Computed values

Within r2SCAN meta-GGA, NaO3RbTi [C2/c] is found to have an effective mass of electrons of 2.30 m0.

LiMgNaSe2 [P3m1] was studied in r2SCAN meta-GGA, where its effective mass of electrons equals 0.24 m0.